Computed values

Task: estimate the transition-state theory on rev-vdW-DF2//r2SCAN+rVV10 (no better than guessing on published processes) result for the initial uptake of MoCl5 after the inhibitor trimethoxy(propyl)silane (100 Pa; a layer with a one-molecule gap in each cell wherever it stays) on a-Si3N4 with 4.3×10¹⁴ cm⁻² NH2 and 4.3×10¹⁴ cm⁻² NH versus a-SiO2 with 4.1×10¹⁴ cm⁻² OH (precursor pressure of 10 Pa) (remark: this method missed its lab check on sticking probabilities; first steps on ideal surfaces, not a film's selectivity; one patch of a glass that a learned potential made; the limits are for a further step that takes 1 s or no time; the slab has a lower form; this approach missed its lab check on selectivity; uptake on Si3N4 may be too high; uptake on SiO2 may be too low).
Answer: lower limit of the base-10 logarithm of the rate of uptake on Si3N4 relative to that on SiO2 at 550 °C 1.5 and log10 of the Si3N4/SiO2 uptake rate ratio, upper limit, at 550 °C 2.5